{"formula": "CaNiO3", "sg": "P6_3/mmc, #194", "xc": "r2SCAN+U", "linear pressure coefficient of E_g [meV/GPa]": -2.0, "calculated V(dE_g/dV) [eV]": 0.23, "calculated a_V (lowest direct gap) [eV]": 0.34, "bulk modulus under hydrostatic loading [GPa]": 115}
{"formula": "SrMo2O5(SeO3)2", "sg": "P-1", "xc": "r2SCAN+rVV10", "linear pressure coefficient of E_g [meV/GPa]": -94.0, "calculated V(dE_g/dV) [eV]": 3.07, "calculated a_V (lowest direct gap) [eV]": 2.89, "bulk modulus under hydrostatic loading [GPa]": 32.7}